First-principles data

Task: estimate the r2SCAN result for GaSb (space group F-43m) (in biaxial tension in (100), equal strains in the plane, free along its normal).
Answer: lowest normal-mode frequency of a small supercell at biaxial strain ε = 14% (centre-of-mass translations omitted, negative for an unstable mode) 1.43 THz

Task: estimate the r2SCAN result for TiAl (space group P4/mmm) (L10 structure, in uniaxial strain normal to (100), lateral lattice held) (remark: run without spin, though a magnetic state lies lower at the highest stress).
Answer: min. phonon freq. (12% tensile strain, small-supercell q-points, excl. Γ acoustic modes, imaginary if < 0) 2.45 THz and min. phonon freq. (18% tensile strain, small-supercell q-points, excl. Γ acoustic modes, imaginary if < 0) 1.99 THz

Q: What does r2SCAN+rVV10 give for MoS$_{2}$ (molybdenum sulfide) (space group P6$_{3}$/mmc, hexagonal) (2H polytype, pure shear stress on the (10$\bar{1}$0) plane in the [$\bar{1}$2$\bar{1}$0] direction)?
A: The min. phonon freq. (10.5% shear strain, small-supercell q-points, excl. Γ acoustic modes, imaginary if < 0) is 0.80 THz and the min. phonon freq. (14% shear strain, small-supercell q-points, excl. Γ acoustic modes, imaginary if < 0) is 0.74 THz.

Task: estimate the r2SCAN result for ZnSe (zinc selenide) (space group F$\bar{4}$3m, cubic) (under uniaxial tension along [110], all other stress components relaxed).
Answer: min. phonon freq. (22.5% tensile strain, small-supercell q-points, excl. Γ acoustic modes, imaginary if < 0) 0.30 THz

Q: What does r2SCAN give for ZrC (zirconium carbide) (space group Fm$\bar{3}$m, cubic) (under (110)[1$\bar{1}$0] shear, all other stress components relaxed) (remark: past the first instability in r2SCAN)?
A: The min. phonon freq. (14% shear strain, small-supercell q-points, excl. Γ acoustic modes, imaginary if < 0) is -4.05 THz and the min. phonon freq. (24.5% shear strain, small-supercell q-points, excl. Γ acoustic modes, imaginary if < 0) is -7.40 THz.

Task: estimate the r2SCAN result for ZrO$_{2}$ (zirconium oxide) (space group P4$_{2}$/nmc, tetragonal) (tetragonal polymorph, stretched along [110] under uniaxial stress) (remark: past the first instability in r2SCAN).
Answer: min. phonon freq. (5% tensile strain, small-supercell q-points, excl. Γ acoustic modes, imaginary if < 0) 0.54 THz, min. phonon freq. (10% tensile strain, small-supercell q-points, excl. Γ acoustic modes, imaginary if < 0) -2.58 THz, min. phonon freq. (15% tensile strain, small-supercell q-points, excl. Γ acoustic modes, imaginary if < 0) -4.59 THz, min. phonon freq. (25% tensile strain, small-supercell q-points, excl. Γ acoustic modes, imaginary if < 0) -8.23 THz and min. phonon freq. (40% tensile strain, small-supercell q-points, excl. Γ acoustic modes, imaginary if < 0) -15.53 THz

Task: estimate the r2SCAN result for GeTe (space group R3m) (polar rhombohedral structure, in compression along [2-1-10], other stresses relaxed).
Answer: lowest phonon frequency at 12% compressive strain (small-supercell wavevectors, translational modes excluded, negative if imaginary) 0.35 THz

Q: What does r2SCAN+rVV10 give for Sb$_{2}$Te$_{3}$ (space group R$\bar{3}$m, rhombohedral) (tetradymite structure, tensile strain along [2$\bar{1}$$\bar{1}$0], remaining stress components zero)?
A: The min. phonon freq. (5% tensile strain, small-supercell q-points, excl. Γ acoustic modes, imaginary if < 0) is 0.36 THz.